- TiIrRhGa in I-4m2: DFT-HSE06 near-Fermi-level density of states (DOS, window half-width ≈ 0.4 eV) 0.207 states/eV per atom
- TaNiP(010) in Pnma, 5.3 Å film: TM (remark: doubtful: it includes the strain energy of another functional's geometry) surface energy σ 2.70 J/m2
- CoPt3 in I4/mmm: BEEF-vdW (remark: doubtful: it includes the strain energy of another functional's geometry) formation energy -0.03 eV atom⁻¹
- Y2SSeH2(11-20) in P-3m1, 3.8 Å film: WC (remark: doubtful: it includes the strain energy of another functional's geometry) surface energy σ 0.88 J/m2
- Pt5SSe8Te in P3m1, neutral platinum-site vacancy (V_Pt) (site 1 of 5), 45-atom cell, from the pure elements: PET-MAD-S 1.6 (machine-learned potential) (remark: doubtful: it includes the strain energy of another functional's geometry) energy of formation 3.50 eV
- Cu2Al2S3Se in C2, lead incorporated on the aluminum sublattice (Pb_Al), 1 in 8: r2SCAN+SOC substitution energy 3.16 eV
- Be2Zn2STe3 in P-4m2, neutral tellurium-on-beryllium antisite defect (Te_Be), 32-atom cell: B1WC calculated widest gap in the density of states around E_F 1.090 eV, calculated energy separation between the highest filled and lowest empty states 1.090 eV
- Ti7Al in Fm-3m: TM near-Fermi-level density of states (DOS, window half-width ≈ 0.4 eV) 1.461 states/eV per atom
- ZrAuCu in P-6m2, (11-20) surface, 8.9 Å film: DFT-PBEsol near-Fermi-level density of states (DOS, window half-width ≈ 0.2 eV) 0.975 states/eV per atom
- ScNi2P2 in I4/mmm: PBEsol+DMFT max. long-lived d moment (PM state) 0.034 Bohr magnetons, highest instantaneous on-site magnetic moment of the d electrons 0.953 Bohr magnetons
- LaAgCu in C2/m: DFT-r2SCAN smallest interatomic separation 2.508 Å
- La6RhCo2(11-20) in P-31m, 13.9 Å film: PET-OMat-S (machine-learned potential) surface energy σ 0.67 J/m2